First-principles data

Calculations on Cu₂MgSiSe₂Te₂ (No. 42) with PET-OMat-S+D3(BJ) (machine-learned potential) yield an incompressibility of 59 GPa.

With PET-MAD-S 1.6 (machine-learned potential), we obtain for V₃SnN (No. 221) an incompressibility of 199 GPa.

With PBEsol, we obtain for CaNiBN (No. 129) an incompressibility of 140 GPa.

With PET-OMAD-S (machine-learned potential), we obtain for rhombohedral Ir₃Te₈ an incompressibility of 80 GPa.

Calculations on Ba₂IrAgC (No. 123) with MACE-MPA-0 (machine-learned potential) yield an incompressibility of 51 GPa.

With PBEsol, we obtain for HgInF₅ (No. 63) an incompressibility of 63 GPa.

With r2SCAN, we obtain for CdBeSe₂ (No. 8) an incompressibility of 63 GPa.

With SevenNet-l3i5 (machine-learned potential), we obtain for Na₂SnZrSe₃S (No. 6) an incompressibility of 34 GPa.

Calculations on Hf₂PdAl₃ (No. 166) with PBEsol yield an incompressibility of 142 GPa.

Calculations on Ca₄ClF₃At₄ (No. 121) with rVV10 yield an incompressibility of 26 GPa.

With LDA+SOC, we obtain for ordered Sc₀.₅In₀.₂₅Al₀.₂₅N (No. 156) an incompressibility of 161 GPa.

Calculations on Y₂AsTe (No. 166) with PET-MAD-S 1.6 (machine-learned potential) yield an incompressibility of 60 GPa.

With PBEsol, we obtain for Cs₆OPo₂ (No. 164) an incompressibility of 13 GPa.

Calculations on VPd₂Ag (No. 123) with LDA yield an incompressibility of 197 GPa.

With PET-OMAD-S (machine-learned potential), we obtain for Cs₂CaSe₂ (No. 72) an incompressibility of 17 GPa.

Calculations on Ni₅BiTe₂ (No. 139) with rVV10 yield an incompressibility of 48 GPa.